At the r2SCAN level, HfZrAuZn (P4/nmm) shows a magnetic moment of 0.00 Bohr magnetons per atom.

According to r2SCAN+rVV10, AlPb₂AsO₆ (R3, no. 146) has a magnetic moment of 0.00 Bohr magnetons per atom.

At the r2SCAN level, HgAg₆O₈ (Fm3̄m, no. 225) shows a magnetic moment of 0.00 Bohr magnetons per atom.

According to r2SCANh, chromium(II) fluoride (CrF₂) (Pbca, no. 61) has a magnetic moment of 1.33 Bohr magnetons per atom.

At the r2SCAN level, C40 molybdenum disilicide shows a magnetic moment of 0.00 Bohr magnetons per atom.

At the r2SCAN+rVV10 level, cadmium tellurite (CdTeO₃) (Aem2, no. 39) shows a magnetic moment of 0.00 Bohr magnetons per atom.

According to PBE, GaTaOs₂ (Fm3̄m, no. 225) has a magnetic moment of 0.00 Bohr magnetons per atom.

According to r2SCAN+U, Cr₂MnO₆ (P2₁/c, no. 14) has a magnetic moment of 0.78 Bohr magnetons per atom.

According to HSE06, KTlMg2F6 (Fm-3m) has a magnetic moment of 0.00 Bohr magnetons per atom.

According to r2SCAN, PtLuAs (F4̄3m, no. 216) has a magnetic moment of 0.00 Bohr magnetons per atom.

According to r2SCAN, BaCa2As2 (P-3m1) has a magnetic moment of 0.00 Bohr magnetons per atom.

According to PBE, VMnBaF₆ (F4̄3m, no. 216) has a magnetic moment of 0.22 Bohr magnetons per atom.

According to r2SCAN, VTi₂B₆ (R3̄m, no. 166) has a magnetic moment of 0.00 Bohr magnetons per atom.

At the r2SCAN+U level, MgFe₃O₁₀P₂ (P2₁/m, no. 11) shows a magnetic moment of 0.00 Bohr magnetons per atom.

At the r2SCAN level, SnHgNa₂S₄ (I4̄2m, no. 121) shows a magnetic moment of 0.00 Bohr magnetons per atom.

At the r2SCAN level, WCrO₃F₃ (R3, no. 146) shows a magnetic moment of 0.00 Bohr magnetons per atom.